Formula, Space group, System, Method, Remark, Result, lab value
Ca3OSi, Imma, "S atom occupying an O lattice site, 8.33% S substitution", HSE, -, a-axis lattice constant 6.698 Å; cell length b 9.486 Å; unit cell dimension c 6.744 Å; average nearest-neighbor distance at the 6-coordinate dopant site 2.581 Å; relative change in mean atomic volume 2.888 %, -
F6Fr3Ir, Fm-3m, "neutral F monovacancy, cell size N_atoms = 30", RS-DDH, -, calculated energy gap between occupied and unoccupied states 4.303 eV; net spin magnetic moment per cell 1 μB, -
FeSi, Pm-3m, "(110) facet, 9.7 Å slab", rMS-RPBEl, -, WF 4.8 eV, -
NbRh2Pt, P4/mmm, "neutral Pt vacancy, 32-atom cell, from the pure elements", optB86b-vdW, doubtful: it includes the strain energy of another functional's geometry, formation enthalpy 3.0 eV, -
Al3GaP2Sb2, Cm, "(010) facet, 4.1 Å slab", HSE, -, calculated energy band gap 2.3 eV, -
MoVSe4, P-6m2, "neutral V-on-Mo antisite, 24-atom cell", LDA, -, N(E) within ~0.4 eV of E_F 0.456 states/eV per atom; spin polarization ratio near the Fermi energy -10.12 %; net spin magnetic moment per cell 3.533 μB; maximum site-projected spin moment 1.133 μB, -
Ge8S3Se5, Cm, -, HSE, doubtful: it includes the strain energy of another functional's geometry, formation energy from the elements -0.2 eV per atom, -
Zn3Se2Te, F222, -, Stillinger-Weber (force field), -, bulk modulus B_0 74 GPa, -
In3S2Se2, C2/m, "(110) facet, 3.7 Å slab", r²SCAN, -, N(E) within ~0.2 eV of E_F 0.672 states/eV per atom, -
Pd2Ta, Immm, "Si atom occupying a Pd lattice site, 1 in every 18 substituted", r²SCAN, -, energy of substitution 0.3 eV, -
Pd3Ti4V, P4/mmm, "(110) facet, 8.1 Å slab", r²SCAN, -, E_surf 2.0 J m-2, -
InMg2NaSe4, I-42m, "(100) facet, 6.2 Å slab", r²SCAN, -, E_surf 0.6 J m-2, -
BaGeNi, Cmce, "(001) facet, 15.4 Å slab", optPBE-vdW, -, N(E) within ~0.2 eV of E_F 0.894 states/eV per atom, -
CaGa2Ni2, I4/mmm, -, LDA, -, N(E) within ~0.2 eV of E_F 0.615 states/eV per atom, -
MgO2Zn, P2/m, "Se atom occupying an O lattice site (next to 4 Mg and 2 Zn), 1 in every 16 substituted", r2SCAN+D3(BJ), -, calculated largest E_g near the Fermi energy 1.956 eV; calculated energy gap between occupied and unoccupied states 1.956 eV, "Mg0.5Zn0.5O (alloy): band gap 4.5 eV (film, metastable solid solution)"
Cl6MgMn2, C2/m, "neutral Mg monovacancy, cell size N_atoms = 36", optB88-vdW, not the ground state, net spin magnetic moment per cell 38 μB; maximum site-projected spin moment 4.597 μB, -
pyrite-type MgO2, -, "(110) facet, 6.8 Å slab", r²SCAN, -, electron affinity χ 2.4 eV, -
InPd3, Pm-3m, "Cd atom occupying a Pd lattice site, 1 in every 24 substituted", PET-OMat-S (machine-learned potential), -, energy of substitution -0.4 eV, -
CuPd9Pt2, P4/mmm, -, v2-sregTM, -, N(E) within ~0.4 eV of E_F 1.503 states/eV per atom, -
Y3ScIn4, -, "(110) film, about 10 Å thick, with Ga for the outermost In", HSE, -, WF 3.5 eV, -
CuAl2-type Ta2Ni, I4/mcm, "Li substituting for Ni, 12.5% Li", r²SCAN, -, N(E) within ~0.4 eV of E_F 0.886 states/eV per atom, -
Au2GaSrZn, I-4m2, -, r2SCAN+D4, -, average volume per atom 21 A^3/atom, -
C3Ga2Hf5, C2/m, "neutral C monovacancy (site 1 of 2), cell size N_atoms = 30", r2SCAN+D3(BJ), -, N(E) within ~0.4 eV of E_F 0.316 states/eV per atom, -
Hf4ZrSe10, C2/m, "sheet, 1 layer", r2SCAN+D3(BJ), -, electron affinity χ 5.0 eV, -